Calculated properties

1. the gas-phase oxidative addition MoCl4 + N2H4 → Mo(NH2)2Cl4: transition-state theory with Eckart tunneling on PBE0-D3(BJ)//ωB97X-D3(BJ) (remark: the same calculation in ωB97M-V missed its lab check on rates; needs a change of spin, so may be far slower; may be far slower at low pressure) log10 of the triplet-channel high-pressure limiting rate coefficient in cm³ molecule⁻¹ s⁻¹ at 100 °C -21.3, log10 of the triplet-channel high-pressure limiting rate coefficient in cm³ molecule⁻¹ s⁻¹ at 200 °C -19.8, log10 of the triplet-channel high-pressure limiting rate coefficient in cm³ molecule⁻¹ s⁻¹ at 300 °C -18.8, log10 of the triplet-channel high-pressure limiting rate coefficient in cm³ molecule⁻¹ s⁻¹ at 400 °C -18.1
2. the gas-phase reaction Hf(CH3CH(CH3)O)4 + SiH3OH → Hf(CH3CH(CH3)O)3(OSiH3) + CH3CH(CH3)OH, second reactant: a molecular model of a lone silanol, in its smallest model; surface modeled: silica: transition-state theory with Eckart tunneling on ωB97M-V//ωB97X-D3(BJ) (remark: not checked against measurements; overstated, as the saddle lies below the reactants) log10 per-collision reaction probability (HPL, 100 °C) -2.2, log10 per-collision reaction probability (HPL, 200 °C) -3.4, log10 per-collision reaction probability (HPL, 300 °C) -4.1, log10 per-collision reaction probability (HPL, 400 °C) -4.6
3. SiO$_2$ on (110)-oriented Si, model's 30 Si atoms bonded to four O in the amorphous SiO2 in a stack: PBEsol on HSE06 geometries (remark: atoms' shifts narrowly missed their lab check; one small model of the interface; the frozen core made Si's shifts 12% too large in test molecules; includes this model's interface dipole) avg. initial-state Si 2p CLS vs. mean BE of interior Si 1.27 eV, minimum Si 2p binding-energy shift in the initial-state approximation, referenced to the mean line inside the silicon 1.02 eV, max. initial-state Si 2p BE shift (vs. mean BE in the Si interior) 1.62 eV
4. elementary step HCN* → CH* + N* on the Si-terminated (011) surface of MnP-type RhSi (axes b < a < c): harmonic transition-state theory on optB88-vdW//rev-vdW-DF2 (remark: the same calculation in rev-vdW-DF2 missed its lab check on barriers) 200 °C forward rate constant, log10(k/s⁻¹) -11.0, 300 °C forward rate constant, log10(k/s⁻¹) -6.8, 400 °C forward rate constant, log10(k/s⁻¹) -3.9, log10 of the reverse rate constant in s⁻¹ at 300 °C, per site at unit coverages 4.8, log₁₀ of the surface reaction probability per collision from the gas phase at 300 °C -15.2